Calculated properties

| compound | space group | method | result |
|---|---|---|---|
| hexagonal Hf₃ScC₂Te₂ | No. 187 | DFT (PBEsol) | volume 17.2 Å³ per atom |
| orthorhombic Sr₃BaO₃ | No. 44 | hybrid DFT (HSE06) | energy relative to the R3m order -0.894 meV/atom |